Computed values

formula  case  method  remark  C_Q(¹⁷O) [MHz]
low-density amorphous InGaZnO4 (5.24 g/cm³)  O atom (bonded to 2 In and 2 Zn; 3.78 Å from the defect) at an O vacancy holding one H (charge -1; as H on metal; the missing O was bonded to 1 In and 2 Zn; nearest metals In at 1.7 Å, Zn at 1.8 Å, Zn at 1.9 Å, Zn at 2.5 Å and Zn at 3.2 Å)  LAK on r2SCAN geometries  such values missed their lab check; a learned potential made the glass; metals trap two of the electrons, and in HSE06 such forms are almost never as stable as charge +1  0.94